{"compound": "N,H-codoped polar orthorhombic ZrO2 (Pca2_1) with N on 1.56% and H on 1.56% of the anion sites", "system": "Zr32O62NH cell at zero stress, coherent polarization reversal via the tetragonal structure", "method": "DFT (LDA)", "remark": "the same calculation in r2SCAN+rVV10 missed its lab check; real films switch at far lower fields", "E_c (intrinsic, max. path slope, forward) [MV/cm]": 10.3, "intrinsic switching field from the maximum slope of the energy path, backward [MV/cm]": 9.7}
{"compound": "B4 Al0.75Sc0.25N with 4.17% P occupancy of the anion site", "system": "zero external stress, single Al36Sc12P2N46 SQS cell, concerted ferroelectric switching via layered hexagonal geometry", "method": "DFT-r2SCAN", "remark": "the same calculation in r2SCAN+rVV10 missed its lab check; real films switch at far lower fields", "E_c (intrinsic, max. path slope, forward) [MV/cm]": 23.3, "intrinsic switching field from the maximum slope of the energy path, backward [MV/cm]": 20.6}
{"compound": "Ti-doped polar orthorhombic Hf0.75Zr0.25O2 (Pca2₁) with Ti on 6.25% of cation sites", "system": "zero stress, single Hf23Zr7Ti2O64 SQS, homogeneous polarization switching via Pbcm, O ions crossing the cation planes", "method": "r²SCAN+rVV10", "remark": "this method missed its lab check; real films switch at far lower fields", "E_c (intrinsic, max. path slope, forward) [MV/cm]": 15.7, "intrinsic switching field from the maximum slope of the energy path, backward [MV/cm]": 15.7}
{"compound": "wurtzite AlN with 16.7% Mg and 16.7% Zr on the cation sublattice", "system": "biaxially strained (+3%) (0001) film, single Al32Mg8Zr8N48 SQS, coherent polarization reversal through the layered hexagonal phase", "method": "r²SCAN+rVV10", "remark": "this method missed its lab check; real films switch at far lower fields", "E_c (intrinsic, max. path slope, forward) [MV/cm]": 11.7, "intrinsic switching field from the maximum slope of the energy path, backward [MV/cm]": 10.9}
{"compound": "wurtzite AlN with 8.33% Mg and 8.33% Ti on the cation sublattice", "system": "biaxially strained (+3%) (0001) film, single Al40Mg4Ti4N48 SQS, coherent polarization reversal through the layered hexagonal phase", "method": "r²SCAN+rVV10", "remark": "this method missed its lab check; real films switch at far lower fields", "E_c (intrinsic, max. path slope, forward) [MV/cm]": 15.4, "intrinsic switching field from the maximum slope of the energy path, backward [MV/cm]": 14.5}
{"compound": "polar orthorhombic (Pca21) ZrO2 with La on 6.25% of the cation sites and compensating vacancies on 1.56% of the O sites", "system": "film orientation (111), biaxial strain -2%, one Zr30La2O63 SQS, switching path: uniform, via Pbcm, oxygen through the cation planes", "method": "DFT (LDA)", "remark": "the same calculation in r2SCAN+rVV10 missed its lab check; real films switch at far lower fields", "E_c (intrinsic, max. path slope, forward) [MV/cm]": 13.3, "intrinsic switching field from the maximum slope of the energy path, backward [MV/cm]": 13.2}
{"compound": "wurtzite GaN with 12.5% Mg and 4.17% W on the cation sublattice", "system": "zero external stress, single Ga40Mg6W2N48 SQS cell, concerted ferroelectric switching via layered hexagonal geometry", "method": "DFT (LDA)", "remark": "the same calculation in r2SCAN+rVV10 missed its lab check; real films switch at far lower fields", "E_c (intrinsic, max. path slope, forward) [MV/cm]": 29.8, "intrinsic switching field from the maximum slope of the energy path, backward [MV/cm]": 30.1}
{"compound": "polar orthorhombic (Pca21) HfO2 with Sc on 12.5% of the cation sites and compensating vacancies on 3.12% of the O sites", "system": "ε = -2% (biaxial), (001) film, Hf28Sc4O62 SQS supercell, uniform P reversal, spacer and polar layers trading places", "method": "r²SCAN+rVV10", "remark": "this method missed its lab check; real films switch at far lower fields", "E_c (intrinsic, max. path slope, forward) [MV/cm]": 12.3, "intrinsic switching field from the maximum slope of the energy path, backward [MV/cm]": 12.0}
{"compound": "wurtzite AlN with 8.33% Mg and 8.33% Si on the cation sublattice", "system": "biaxially strained (0%) (0001) film, single Al40Mg4Si4N48 SQS, coherent polarization reversal through the layered hexagonal phase", "method": "DFT-r2SCAN", "remark": "the same calculation in r2SCAN+rVV10 missed its lab check; real films switch at far lower fields", "E_c (intrinsic, max. path slope, forward) [MV/cm]": 39.0, "intrinsic switching field from the maximum slope of the energy path, backward [MV/cm]": 39.3}
{"compound": "polar orthorhombic (Pca21) Hf0.5Zr0.5O2 with Er on 6.25% of the cation sites and compensating vacancies on 1.56% of the O sites", "system": "film orientation (111), biaxial strain +2%, one Hf15Zr15Er2O63 SQS, switching path: uniform, via Pbcm, oxygen through the cation planes", "method": "r²SCAN+rVV10", "remark": "this method missed its lab check; real films switch at far lower fields", "E_c (intrinsic, max. path slope, forward) [MV/cm]": 18.6, "intrinsic switching field from the maximum slope of the energy path, backward [MV/cm]": 17.3}
{"compound": "polar orthorhombic (Pca21) Hf0.75Zr0.25O2 with Mg on 3.12% of the cation sites and compensating vacancies on 1.56% of the O sites", "system": "stress-free, one quasi-random Hf23Zr8MgO63 cell, uniform polarization reversal with the polar and spacer layers swapping roles", "method": "DFT-PBEsol", "remark": "the same calculation in r2SCAN+rVV10 missed its lab check; another path to the same state is lower; real films switch at far lower fields", "E_c (intrinsic, max. path slope, forward) [MV/cm]": 17.2, "intrinsic switching field from the maximum slope of the energy path, backward [MV/cm]": 14.7}
{"compound": "wurtzite AlN with 12.5% Be and 12.5% Ti on the cation sublattice", "system": "zero external stress, single Al36Be6Ti6N48 SQS cell, concerted ferroelectric switching via layered hexagonal geometry", "method": "DFT-PBEsol", "remark": "the same calculation in r2SCAN+rVV10 missed its lab check; real films switch at far lower fields", "E_c (intrinsic, max. path slope, forward) [MV/cm]": 15.2, "intrinsic switching field from the maximum slope of the energy path, backward [MV/cm]": 15.8}